HSE06 ΔSCF on r²SCAN+rVV10 geometries run on aminated monoclinic HfO2(001) with 3.8 × 10¹⁴ cm⁻² bridging NH2 and 3.8 × 10¹⁴ cm⁻² bridging OH, C atom (bonded to 3 H and C) of intact adsorbed EtSH, coverage = 0.95/nm2 (remark: not checked against measurements; the surface is metastable, as it has a lower form) finished: C 1s binding energy shift relative to C bonded to 3 H and C in gas-phase ethanethiol = -0.66 eV
r²SCAN ΔSCF on r²SCAN+rVV10 geometries run on α-cristobalite SiO2(101) with 4.9 single silanols per nm², C atom (bonded to 3 H and C; 2.3 Å above the adsorbate-free surface's top heavy atom) of intact adsorbed InEt3, coverage 0.61 per nm² (remark: not checked against measurements) finished: core-level C 1s binding-energy shift (relative to C bonded to 3 H and C in gaseous InEt3) = -0.28 eV, initial-state part of the C 1s shift (relative to C bonded to 3 H and C in gaseous InEt3) = 0.37 eV, final-state (screening) part of the C 1s shift (relative to C bonded to 3 H and C in gaseous InEt3) = -0.65 eV
r²SCAN ΔSCF on r²SCAN+rVV10 geometries run on uncovered (0001) face of ruthenium, C atom (bonded to 2 H and 2 C; one of 2 alike) of intact adsorbed BuNH2, coverage = 0.99/nm2 (remark: not checked against measurements) finished: core-level C 1s binding-energy shift (relative to C bonded to 2 H and 2 C in gaseous BuNH2, 1.52 and 1.52 Å from its heavy neighbours, after adding the adsorbate-free surface's work function) = -0.71 eV, initial-state part of the C 1s shift (relative to C bonded to 2 H and 2 C in gaseous BuNH2, 1.52 and 1.52 Å from its heavy neighbours, after adding the adsorbate-free surface's work function) = 1.50 eV, final-state (screening) part of the C 1s shift (relative to C bonded to 2 H and 2 C in gaseous BuNH2, 1.52 and 1.52 Å from its heavy neighbours, after adding the adsorbate-free surface's work function) = -2.21 eV